Computed values

Crystal; Case; Theory; Remark; Result
gas-phase reaction Rh(hfac)(CO)2 → Rh(CO)2 + hfac; hfac: hexafluoroacetylacetonate; ωB97M(2)//PBE0-D3(BJ); not checked against measurements; reaction enthalpy at 298 K 453.6 kJ/mol
parallel bilayer of CdI2-type CaCl2 on InSe in AbbA CaB stacking; registry given bottom first, anions in caps, strained to a shared lattice constant a; HSE06 on r2SCAN+rVV10 geometries; not checked against measurements; "valence band maximum relative to the vacuum above (at 0.22 of the way from Γ to K) -6.413 eV; share of the valence band maximum on layer 1 from the bottom 98 %; share of the valence band maximum on layer 2 from the bottom 2 %; conduction band minimum relative to the vacuum above (at Γ) -4.083 eV; share of the conduction band minimum on layer 1 from the bottom 98 %; share of the conduction band minimum on layer 2 from the bottom 2 %"
NH3-aided aqueous reaction of water with the SiO2 model cluster Si(OH)3-OSiH3 that breaks the Si–O bond; plus 3 explicit H2O, etchant conc. 1 M, proceeding associatively; ωB97M-V/SMD//B3LYP-D4; "this method missed its lab check; the change with temperature is unreliable"; "Gibbs energy barrier at 80 °C (largest rise from the reactants or any minimum reached first) 74.6 kJ/mol; log10 of the Eyring rate per bond in s⁻¹ (80 °C, 1 mol/L of etchant) 1.8"
bare Mo(110) surface; "reaction [C5H7O2]* + MoO2Br2 → Br* + [C5H7O2]MoO2Br* at a full inhibitor layer of acetylacetone (enol) (bound by Hacac → C5H7O2* + ½ H2; 3.3 per nm²), 10 Pa gas pressure, 1.54 nm² cell"; transition-state theory on optB88-vdW//r2SCAN+rVV10; "not checked against measurements; from a constrained structure, not a true saddle; the adsorbed precursor is ionized, so this holds only at about one per cell; the product can fall back, so it assumes a further step that takes 1 s; the true top may be higher; with estimated vibrations"; "log10 of the net rate per site in s⁻¹, ignoring competing reactions (250 °C) -11.9; log10 of the net rate per site in s⁻¹, ignoring competing reactions (400 °C) -12.4; log10 of the net rate per site in s⁻¹, ignoring competing reactions (550 °C) -12.8"
dried amorphous SiO2, with strained, exposed Si and 1.4 free OH per nm²; "surface Si atom (bonded to 3 O, and to O of the adsorbate; 1.0 Å below the adsorbate-free surface's top heavy atom) beside reacted EtCOOH (split into C3H5O2 (on Si) and H (on O)), coverage 0.69 per nm²"; PBEsol ΔSCF on r2SCAN+rVV10 geometries; "its lab check passed, but had no case like this; one small patch, and a learned potential made the glass; the surface is metastable, as it has a lower form; other products may be lower"; "core-level Si 2p3/2 binding energy (from the vacuum level of the adsorbate-free surface, calibrated to one measured line) 109.29 eV; core-level Si 2p3/2 binding-energy shift (relative to the substrate's own line) 0.72 eV"
aqueous Ga–O cleavage intermediate of Ga(OH)F(H2O)-OGa(OH)2(H2O) (cluster model for Ga2O3) with F⁻ as the attacking species; "3 further explicit waters, etchant at 1 mol/L, a path on which the metal first binds the new group; at this point: with the bond whole and a new group other than water on the metal"; B3LYP-D4/C-PCM; -; Ga-O distance (bond to the leaving group) 1.918 Å
acac adsorbed on Si-terminated CoSi2(111); acac: acetylacetonate; rev-vdW-DF2; this method missed its lab check; formation energy (against CH4(g), H2O(g) and H2(g)) 4.35 eV
Al(N(CH3)2)(Me-amd) adsorbed on Al/Ni-terminated NiAl(110); Me-amd: N,N'-dimethylacetamidinate; RPBE//rev-vdW-DF2; the same calculation in rev-vdW-DF2 missed its lab check; formation energy (against Al(s), CH4(g), NH3(g) and H2(g)) 5.68 eV
amorphous In-Ga-Zn-O (In:Ga:Zn = 1:3:6); "Zn atom (neighbours O at 1.95, 1.99, 2.09, 2.13 and 2.43 Å; nearest metal Zn at 2.95 Å; 2.4 Å from the defect) at interstitial H (charge 0; as H on metal; nearest metals Zn at 1.8 Å, Zn at 2.4 Å, Ga at 2.7 Å, Ga at 2.8 Å and In at 3.3 Å)"; r²SCAN; "a learned potential made the glass; the structure isn't a minimum in HSE06; the isotropic part lacks core polarization; this form is never the stable one in HSE06"; "isotropic ⁶⁷Zn hyperfine coupling -12.9 MHz; principal ⁶⁷Zn hyperfine value (smallest in size) -11.7 MHz; principal ⁶⁷Zn hyperfine value (middle in size) -13.0 MHz; principal ⁶⁷Zn hyperfine value (largest in size) -13.9 MHz"
initially bare β-Si3N4(10-10) after 4.5 substitutions per nm², each of 3 O for 2 N; reaction 2 N(surface) + 3 H2O(g) → 3 O(surface) + 2 NH3(g), surface unit cell of 1.32 nm²; r2SCAN+rVV10; "not checked against measurements; a rebuilt layer, which a real surface needn't reach; the slab may be too thin"; "mean reaction energy (from zero up to this coverage) -6.64 eV; mean reaction energy (from 3.0 per nm² up to this coverage) -7.13 eV"
amorphous SiO2 with one OH group to six Si (modelled as Si36O75H6); reaction Si-O + NH3 → Si-NH2 + H-O of one molecule with one Si-O bond, at one 1.64 Å bond picked for a low transition state, with the attacked Si bonded to 4 O, and the leaving O to 2 Si at an angle of 120° to the bond, with the molecule beside it, before it reacts; r2SCAN+rVV10; the glass is a bond-switching model; "Bader charge of the attacked Si 3.25 e; Bader charge of the leaving O -1.63 e; Bader charge of the molecule's N -1.39 e; Bader charge of the transferred H 0.47 e"
rutile-structured TiO2; (111) epilayer at 50% of the pseudomorphic strain on MoO2, SG C2/c; GGA-PBEsol; not checked against measurements; "lowest zone-center optical phonon (24-atom cell, no LO-TO splitting) 51 cm-1; highest zone-center optical phonon (24-atom cell, no LO-TO splitting) 783 cm-1"